{"formula": "Nb3V8Al", "sg": "P3m1", "xc": "DFT (r2SCAN)", "reflectance (450 nm) [%]": 60, "reflectance (550 nm) [%]": 60, "reflectance (633 nm) [%]": 61, "reflectance (650 nm) [%]": 61}
{"formula": "yttrium zinc germanide (Y2Zn3Ge)", "sg": "Fmmm", "xc": "DFT (r2SCAN)", "reflectance (450 nm) [%]": 42, "reflectance (550 nm) [%]": 44, "reflectance (633 nm) [%]": 50, "reflectance (650 nm) [%]": 51}
{"formula": "Ca4Al2Sn5 intermetallic", "sg": "P2/m", "xc": "DFT (r2SCAN)", "reflectance (450 nm) [%]": 51, "reflectance (550 nm) [%]": 54, "reflectance (633 nm) [%]": 55, "reflectance (650 nm) [%]": 54}
{"formula": "barium palladium nitride (BaPdN)", "sg": "P4_2/mmc", "xc": "DFT (r2SCAN)", "reflectance (450 nm) [%]": 20, "reflectance (550 nm) [%]": 19, "reflectance (633 nm) [%]": 24, "reflectance (650 nm) [%]": 25}
{"formula": "Sc4AgZn3 intermetallic", "sg": "P4/mmm", "xc": "DFT (r2SCAN)", "reflectance (450 nm) [%]": 45, "reflectance (550 nm) [%]": 45, "reflectance (633 nm) [%]": 49, "reflectance (650 nm) [%]": 50}
{"formula": "Zr4IrAl intermetallic", "sg": "I422", "xc": "DFT (r2SCAN)", "reflectance (450 nm) [%]": 55, "reflectance (550 nm) [%]": 57, "reflectance (633 nm) [%]": 57, "reflectance (650 nm) [%]": 59}
{"formula": "Mg2Ir2Al intermetallic", "sg": "P4/mbm", "xc": "DFT (r2SCAN)", "reflectance (450 nm) [%]": 48, "reflectance (550 nm) [%]": 58, "reflectance (633 nm) [%]": 54, "reflectance (650 nm) [%]": 53}
{"formula": "yttrium zirconium indium carbide (Y2ZrInC)", "sg": "P4/mmm", "xc": "DFT (r2SCAN)", "reflectance (450 nm) [%]": 52, "reflectance (550 nm) [%]": 53, "reflectance (633 nm) [%]": 51, "reflectance (650 nm) [%]": 51}
{"formula": "Nb2VW8", "sg": "C2/m", "xc": "DFT (r2SCAN)", "reflectance (450 nm) [%]": 54, "reflectance (550 nm) [%]": 56, "reflectance (633 nm) [%]": 59, "reflectance (650 nm) [%]": 59}
{"formula": "hafnium manganese germanide (HfMn2Ge2)", "sg": "I4/mmm", "xc": "DFT (r2SCAN)", "reflectance (450 nm) [%]": 45, "reflectance (550 nm) [%]": 49, "reflectance (633 nm) [%]": 50, "reflectance (650 nm) [%]": 50}
{"formula": "CaCuAuGa2 intermetallic", "sg": "I-4m2", "xc": "DFT (r2SCAN)", "reflectance (450 nm) [%]": 54, "reflectance (550 nm) [%]": 70, "reflectance (633 nm) [%]": 72, "reflectance (650 nm) [%]": 71}
{"formula": "ScHfZnAl intermetallic", "sg": "F-43m", "xc": "DFT (r2SCAN)", "reflectance (450 nm) [%]": 54, "reflectance (550 nm) [%]": 55, "reflectance (633 nm) [%]": 58, "reflectance (650 nm) [%]": 58}
{"formula": "Y2Mg intermetallic", "sg": "Cmcm", "xc": "DFT (r2SCAN)", "reflectance (450 nm) [%]": 58, "reflectance (550 nm) [%]": 58, "reflectance (633 nm) [%]": 55, "reflectance (650 nm) [%]": 54}
{"formula": "barium niobium sulfide (BaNbS4)", "sg": "C2/c", "xc": "r2SCAN+rVV10", "reflectance (450 nm) [%]": 24, "reflectance (550 nm) [%]": 23, "reflectance (633 nm) [%]": 25, "reflectance (650 nm) [%]": 25}
{"formula": "scandium ruthenium gallium boride (Sc3Ru3Ga2B)", "sg": "P-62m", "xc": "DFT (r2SCAN)", "reflectance (450 nm) [%]": 46, "reflectance (550 nm) [%]": 47, "reflectance (633 nm) [%]": 53, "reflectance (650 nm) [%]": 54}
{"formula": "Ca2Ir2InSn3 intermetallic", "sg": "Cm", "xc": "DFT (r2SCAN)", "reflectance (450 nm) [%]": 43, "reflectance (550 nm) [%]": 45, "reflectance (633 nm) [%]": 47, "reflectance (650 nm) [%]": 49}